Relaxed structures from a DFT study of CH3 adsorbed on Al/Co-terminated CoAl(110) precovered with 3.3 PF3 per nm²

They can include metastable forms and reference structures, such as a clean host or a free molecule. Learned potentials proposed many of the starting structures, and made any amorphous part.

A slab (Al32CCo32F9H3P3), relaxed in rev-vdW-DF2 with the first 32 atoms held:
80
Lattice="9.8332 0 0 -3.2777 9.2708 0 0 0 22.5" pbc="T T F"
Al 0 0 6
Co 2.458 0 6
Al 4.917 0 6
Co 7.375 0 6
Co -0.819 2.318 6
Al 1.639 2.318 6
Co 4.097 2.318 6
Al 6.555 2.318 6
Al -1.639 4.635 6
Co 0.819 4.635 6
Al 3.278 4.635 6
Co 5.736 4.635 6
Co -2.458 6.953 6
Al 0 6.953 6
Co 2.458 6.953 6
Al 4.917 6.953 6
Co 0.819 1.159 8.007
Al 3.278 1.159 8.007
Co 5.736 1.159 8.007
Al 8.194 1.159 8.007
Al 0 3.477 8.007
Co 2.458 3.477 8.007
Al 4.917 3.477 8.007
Co 7.375 3.477 8.007
Co -0.819 5.794 8.007
Al 1.639 5.794 8.007
Co 4.097 5.794 8.007
Al 6.555 5.794 8.007
Al -1.639 8.112 8.007
Co 0.819 8.112 8.007
Al 3.278 8.112 8.007
Co 5.736 8.112 8.007
Co 2.449 0.004 10.032
Al 4.909 0.01 10.014
Co 7.378 0 9.986
Co -0.82 2.316 10.035
Al 1.637 2.325 10.013
Co 4.092 2.324 9.979
Al 6.553 2.318 10.01
Al -1.631 4.637 10.018
Co 0.822 4.637 9.982
Al 3.285 4.648 10.025
Co 5.759 4.625 10.014
Co 7.367 6.949 9.996
Al -0.005 6.953 10.013
Co 2.44 6.959 10.011
Al 4.915 6.951 9.998
Al 6.544 9.259 10.043
Co 5.728 1.199 11.93
Co 2.446 3.477 11.94
Co -0.809 5.82 11.934
Al 3.299 1.171 12.047
Al -0.017 3.517 12.049
Al 4.862 3.512 12.045
Co 4.125 5.894 11.998
Al -1.686 8.115 12.044
Co 5.638 8.06 12.005
Al 3.21 8.169 12.015
Al 8.195 1.127 12.053
Co 0.829 1.189 12.104
Co 7.35 3.46 12.097
Al 1.669 5.771 12.069
Al 6.59 5.776 12.066
Co 0.787 8.107 12.103
C 5.346 6.638 13.638
H 5.397 7.721 13.944
H 4.367 6.265 14.03
P 0.977 1.388 14.128
P 7.171 3.345 14.121
P 0.824 7.944 14.137
H 6.119 6.142 14.257
F 5.744 3.555 14.82
F 1.577 6.722 14.846
F 2.395 1.37 14.861
F 7.537 2.023 14.931
F 0.46 2.704 14.87
F -0.521 7.8 14.976
F 1.49 9.07 15.032
F 0.27 0.353 15.101
F 7.946 4.36 15.065

A slab (Al32CCo32F9H3P3), relaxed in rev-vdW-DF2 with the first 32 atoms held:
80
Lattice="9.8332 0 0 -3.2777 9.2708 0 0 0 22.5" pbc="T T F"
Al 0 0 6
Co 2.458 0 6
Al 4.917 0 6
Co 7.375 0 6
Co -0.819 2.318 6
Al 1.639 2.318 6
Co 4.097 2.318 6
Al 6.555 2.318 6
Al -1.639 4.635 6
Co 0.819 4.635 6
Al 3.278 4.635 6
Co 5.736 4.635 6
Co -2.458 6.953 6
Al 0 6.953 6
Co 2.458 6.953 6
Al 4.917 6.953 6
Co 0.819 1.159 8.007
Al 3.278 1.159 8.007
Co 5.736 1.159 8.007
Al 8.194 1.159 8.007
Al 0 3.477 8.007
Co 2.458 3.477 8.007
Al 4.917 3.477 8.007
Co 7.375 3.477 8.007
Co -0.819 5.794 8.007
Al 1.639 5.794 8.007
Co 4.097 5.794 8.007
Al 6.555 5.794 8.007
Al -1.639 8.112 8.007
Co 0.819 8.112 8.007
Al 3.278 8.112 8.007
Co 5.736 8.112 8.007
Al 4.909 0.01 10.014
Co 7.378 0.002 9.986
Al 1.633 2.316 10.018
Co 4.073 2.335 10.006
Al 6.553 2.32 10.013
Co 8.992 2.326 10.008
Al -1.631 4.636 10.017
Co 0.84 4.622 10.007
Al 3.286 4.65 10.043
Co 5.756 4.632 10.015
Co 7.371 6.949 9.992
Al -0.003 6.953 10.014
Co 2.446 6.96 10.009
Al 4.92 6.958 10
Co -0.81 9.257 10.005
Al 6.546 9.26 10.026
Co 0.81 1.159 11.928
Co 5.728 1.194 11.924
Co -0.809 5.816 11.924
Al 3.272 1.151 12.044
Al -0.021 3.481 12.041
Al 4.891 3.505 12.03
Al 1.657 5.793 12.047
Co 4.125 5.905 11.991
Co 5.649 8.066 12.02
Al 3.214 8.173 12.017
Al 8.204 1.125 12.079
Co 2.442 3.469 12.128
Co 7.36 3.471 12.106
Al 6.592 5.787 12.065
Al -1.694 8.121 12.063
Co 0.787 8.113 12.112
C 5.354 6.648 13.638
H 4.36 6.248 13.972
H 5.381 7.711 13.999
P 7.323 3.381 14.14
P 2.362 3.343 14.168
P 0.772 8.034 14.151
H 6.107 6.128 14.262
F 2.881 2.041 14.926
F 7.958 2.162 14.941
F 0.968 3.439 14.934
F 5.928 3.38 14.918
F 1.258 6.718 14.915
F 7.989 4.529 15.016
F -0.579 8.211 14.972
F 1.641 9.047 15.009
F 3.128 4.386 15.085

A slab (Al32CCo32F9H3P3), relaxed in rev-vdW-DF2 with the first 32 atoms held:
80
Lattice="9.8332 0 0 -3.2777 9.2708 0 0 0 22.5" pbc="T T F"
Al 0 0 6
Co 2.458 0 6
Al 4.917 0 6
Co 7.375 0 6
Co -0.819 2.318 6
Al 1.639 2.318 6
Co 4.097 2.318 6
Al 6.555 2.318 6
Al -1.639 4.635 6
Co 0.819 4.635 6
Al 3.278 4.635 6
Co 5.736 4.635 6
Co -2.458 6.953 6
Al 0 6.953 6
Co 2.458 6.953 6
Al 4.917 6.953 6
Co 0.819 1.159 8.007
Al 3.278 1.159 8.007
Co 5.736 1.159 8.007
Al 8.194 1.159 8.007
Al 0 3.477 8.007
Co 2.458 3.477 8.007
Al 4.917 3.477 8.007
Co 7.375 3.477 8.007
Co -0.819 5.794 8.007
Al 1.639 5.794 8.007
Co 4.097 5.794 8.007
Al 6.555 5.794 8.007
Al -1.639 8.112 8.007
Co 0.819 8.112 8.007
Al 3.278 8.112 8.007
Co 5.736 8.112 8.007
Co 2.438 0.013 10.007
Al 4.908 -0.001 10.017
Co 7.355 0.004 10.015
Co -0.795 2.3 10.006
Al 1.645 2.32 10.018
Co 4.119 2.309 10.008
Al 6.558 2.315 10.013
Al -1.632 4.625 10.014
Co 0.81 4.649 10.005
Al 3.287 4.646 10.027
Co 5.733 4.633 9.986
Co -2.446 6.946 10.009
Al 4.913 6.949 10
Al 0.003 6.954 10.013
Co 2.462 6.957 9.993
Al 6.547 9.256 10.043
Co 7.383 3.441 11.923
Co 2.467 3.476 11.928
Co 0.809 8.09 11.924
Al 8.221 1.13 12.03
Al 3.3 1.154 12.041
Al 0.006 3.484 12.045
Al 6.619 5.733 12.017
Co 4.184 5.84 12.02
Co 5.708 8 11.99
Al -1.657 8.113 12.047
Co 0.836 1.166 12.128
Co 5.752 1.165 12.106
Al 4.906 3.51 12.079
Co -0.788 5.793 12.112
Al 1.694 5.785 12.063
Al 3.241 8.12 12.065
C 4.479 7.259 13.639
H 4.448 6.195 13.998
H 5.473 7.656 13.975
P 5.793 1.26 14.139
P 0.921 1.292 14.167
P -0.773 5.874 14.151
H 3.725 7.779 14.261
F 2.314 1.176 14.931
F 7.189 1.278 14.915
F 5.148 2.476 14.939
F 0.423 2.602 14.926
F -1.277 7.184 14.914
F 5.14 0.108 15.021
F -1.627 4.85 15.011
F 0.581 5.716 14.972
F 0.141 0.262 15.087

A slab (Al32CCo32F9H3P3), relaxed in rev-vdW-DF2 with the first 32 atoms held:
80
Lattice="9.8332 0 0 -3.2777 9.2708 0 0 0 22.5" pbc="T T F"
Al 0 0 6
Co 2.458 0 6
Al 4.917 0 6
Co 7.375 0 6
Co -0.819 2.318 6
Al 1.639 2.318 6
Co 4.097 2.318 6
Al 6.555 2.318 6
Al -1.639 4.635 6
Co 0.819 4.635 6
Al 3.278 4.635 6
Co 5.736 4.635 6
Co -2.458 6.953 6
Al 0 6.953 6
Co 2.458 6.953 6
Al 4.917 6.953 6
Co 0.819 1.159 8.007
Al 3.278 1.159 8.007
Co 5.736 1.159 8.007
Al 8.194 1.159 8.007
Al 0 3.477 8.007
Co 2.458 3.477 8.007
Al 4.917 3.477 8.007
Co 7.375 3.477 8.007
Co -0.819 5.794 8.007
Al 1.639 5.794 8.007
Co 4.097 5.794 8.007
Al 6.555 5.794 8.007
Al -1.639 8.112 8.007
Co 0.819 8.112 8.007
Al 3.278 8.112 8.007
Co 5.736 8.112 8.007
Al 4.913 0.006 10.018
Al 1.638 2.311 10.014
Co 4.08 2.334 10.004
Al 6.556 2.313 10.012
Co 8.999 2.322 10.006
Al -1.626 4.63 10.014
Co 0.846 4.62 10.007
Al 3.288 4.649 10.047
Co 5.747 4.627 10.007
Co -2.457 6.957 9.982
Al 0.003 6.95 10.016
Co 2.447 6.971 10.021
Al 4.918 6.956 10.001
Co -0.805 9.253 10.005
Co 4.094 9.265 9.995
Al 6.547 9.258 10.024
Co 0.819 1.144 11.925
Co 5.75 1.168 11.923
Co -0.786 5.791 11.926
Al 3.287 1.148 12.025
Al 0.005 3.47 12.043
Al 4.92 3.494 12.042
Al 1.669 5.786 12.043
Al 6.635 5.756 12.011
Co 4.189 5.854 12.001
Co 5.724 8.012 12.017
Al 8.22 1.112 12.065
Co 2.455 3.449 12.124
Co 7.384 3.442 12.11
Al -1.673 8.106 12.068
Co 0.817 8.098 12.117
Al 3.262 8.144 12.076
C 4.513 7.26 13.637
H 4.459 6.184 13.963
H 5.509 7.622 14.002
P 2.43 3.383 14.168
P 7.372 3.465 14.152
P 0.686 8.153 14.152
H 3.774 7.793 14.263
F 4.148 0.258 14.932
F 6.679 4.664 14.944
F -0.65 7.713 14.902
F 1.787 2.164 14.953
F 6.705 2.292 14.986
F 3.801 3.415 14.98
F -1.095 3.495 14.967
F 1.718 4.529 15.007
F 1.67 7.315 15.079

A slab (Al32CCo32F9H3P3), relaxed in rev-vdW-DF2 with the first 32 atoms held:
80
Lattice="9.8332 0 0 -3.2777 9.2708 0 0 0 22.5" pbc="T T F"
Al 0 0 6
Co 2.458 0 6
Al 4.917 0 6
Co 7.375 0 6
Co -0.819 2.318 6
Al 1.639 2.318 6
Co 4.097 2.318 6
Al 6.555 2.318 6
Al -1.639 4.635 6
Co 0.819 4.635 6
Al 3.278 4.635 6
Co 5.736 4.635 6
Co -2.458 6.953 6
Al 0 6.953 6
Co 2.458 6.953 6
Al 4.917 6.953 6
Co 0.819 1.159 8.007
Al 3.278 1.159 8.007
Co 5.736 1.159 8.007
Al 8.194 1.159 8.007
Al 0 3.477 8.007
Co 2.458 3.477 8.007
Al 4.917 3.477 8.007
Co 7.375 3.477 8.007
Co -0.819 5.794 8.007
Al 1.639 5.794 8.007
Co 4.097 5.794 8.007
Al 6.555 5.794 8.007
Al -1.639 8.112 8.007
Co 0.819 8.112 8.007
Al 3.278 8.112 8.007
Co 5.736 8.112 8.007
Al 4.914 0.008 10.017
Al 1.639 2.311 10.018
Co 4.078 2.333 10.007
Al 6.556 2.316 10.013
Co 8.998 2.322 10.005
Al -1.627 4.632 10.014
Co 0.844 4.618 10.005
Al 3.288 4.649 10.043
Co 5.746 4.627 10.009
Co -2.457 6.957 9.986
Al 0.003 6.951 10.013
Co 2.448 6.971 10.015
Al 4.92 6.958 10
Co -0.804 9.253 10.008
Co 4.095 9.266 9.992
Al 6.549 9.258 10.027
Co 0.823 1.151 11.929
Co 5.754 1.176 11.923
Co -0.783 5.799 11.924
Al 3.29 1.141 12.042
Al -0.005 3.469 12.045
Al 4.909 3.494 12.046
Al 1.674 5.779 12.03
Al 6.634 5.755 12.018
Co 4.193 5.859 11.991
Co 5.722 8.015 12.021
Al 8.222 1.11 12.062
Co 7.386 3.446 12.111
Co 2.457 3.459 12.128
Al -1.673 8.111 12.079
Co 0.82 8.096 12.106
Al 3.258 8.145 12.064
C 4.482 7.267 13.639
H 4.439 6.198 13.978
H 5.475 7.652 13.996
P 0.752 8.026 14.14
P 2.357 3.346 14.168
P 7.312 3.396 14.15
H 3.74 7.807 14.261
F 2.864 2.046 14.936
F 5.909 3.354 14.909
F 0.958 3.453 14.923
F 1.244 6.719 14.915
F -0.612 8.189 14.944
F 7.977 2.206 14.97
F 7.927 4.577 15.013
F 1.592 9.053 15.017
F 3.12 4.391 15.087

A slab (Al32Co32F9P3), relaxed in rev-vdW-DF2 with the first 32 atoms held:
76
Lattice="9.8332 0 0 -3.2777 9.2708 0 0 0 22.5" pbc="T T F"
Al 0 0 6
Co 2.458 0 6
Al 4.917 0 6
Co 7.375 0 6
Co -0.819 2.318 6
Al 1.639 2.318 6
Co 4.097 2.318 6
Al 6.555 2.318 6
Al -1.639 4.635 6
Co 0.819 4.635 6
Al 3.278 4.635 6
Co 5.736 4.635 6
Co -2.458 6.953 6
Al 0 6.953 6
Co 2.458 6.953 6
Al 4.917 6.953 6
Co 0.819 1.159 8.007
Al 3.278 1.159 8.007
Co 5.736 1.159 8.007
Al 8.194 1.159 8.007
Al 0 3.477 8.007
Co 2.458 3.477 8.007
Al 4.917 3.477 8.007
Co 7.375 3.477 8.007
Co -0.819 5.794 8.007
Al 1.639 5.794 8.007
Co 4.097 5.794 8.007
Al 6.555 5.794 8.007
Al -1.639 8.112 8.007
Co 0.819 8.112 8.007
Al 3.278 8.112 8.007
Co 5.736 8.112 8.007
Al 4.92 0.001 10.024
Co 7.371 0.002 9.985
Al 1.636 2.314 10.022
Co 4.08 2.328 10.008
Al 6.556 2.316 10.025
Co 8.993 2.329 10.006
Al -1.639 4.639 10.024
Co 0.835 4.623 10.008
Al 3.281 4.64 10.02
Co 5.756 4.624 10.007
Co -2.455 6.95 9.985
Al -0.002 6.953 10.025
Co 2.44 6.968 10.007
Al 4.919 6.957 10.003
Co -0.802 9.255 10.006
Al 6.553 9.267 10.002
Co 0.805 1.138 11.916
Co 5.738 1.163 11.935
Co -0.816 5.798 11.935
Co 4.115 5.819 11.914
Co 5.736 8.112 11.938
Al 3.265 1.151 12.049
Al -0.003 3.462 12.049
Al 4.912 3.49 12.047
Al 1.653 5.795 12.048
Al 8.206 1.127 12.1
Co 2.46 3.479 12.117
Co 7.377 3.479 12.116
Al 6.545 5.822 12.1
Al -1.673 8.113 12.1
Co 0.821 8.114 12.116
Al 3.307 8.111 12.1
P 2.432 3.438 14.164
P 7.35 3.451 14.162
P 0.802 8.08 14.162
F 2.992 2.172 14.947
F 5.965 3.402 14.944
F 1.052 3.533 14.948
F 1.199 6.752 14.943
F 8.043 2.271 14.968
F 3.198 4.529 15.015
F 7.983 4.64 14.998
F -0.539 8.358 14.968
F 1.726 9.059 14.998
